{"formula": "cubic Ca₃BiBr₃", "sg": "Pm-3m", "xc": "r2SCAN+rVV10, averaged at 300 K", "mean hole effective mass mh* [m₀]": 0.47}
{"formula": "half-Heusler HfIrSb", "sg": "F-43m", "xc": "r2SCAN+rVV10, averaged at 300 K", "mean hole effective mass mh* [m₀]": 0.51}
{"formula": "tetragonal Li₄InI₅", "sg": "I4/m", "xc": "r2SCAN+rVV10, averaged at 300 K", "mean hole effective mass mh* [m₀]": 0.40}
{"formula": "InSeCl", "sg": "P21/m", "xc": "r2SCAN+rVV10, averaged at 300 K", "mean hole effective mass mh* [m₀]": 0.76}
{"formula": "cubic double perovskite Pb₂MgWO₆", "xc": "a calculation of effective masses (r2SCAN on HSE06's structure, without spin-orbit coupling)", "mean hole effective mass mh* [m₀]": 0.53, "electron density-of-states effective mass [m₀]": 2.64, "lightest principal electron mass [m₀]": 1.23, "maximum directional electron effective mass [m₀]": 1.23, "energy separation to the next conduction band at the CBM [eV]": 0.00, "hole DOS mass [m₀]": 1.21}
{"formula": "hexagonal ScInS₂", "sg": "P6₃/mmc", "xc": "r2SCAN, averaged at 300 K", "mean hole effective mass mh* [m₀]": 0.32}
{"formula": "monoclinic KTe₂O₆", "sg": "C2/m", "xc": "r2SCAN, averaged at 300 K", "mean hole effective mass mh* [m₀]": 5.49}
{"formula": "trigonal Zn₂P₂Se₆", "sg": "P-31c", "xc": "r2SCAN+rVV10, averaged at 300 K", "mean hole effective mass mh* [m₀]": 0.70}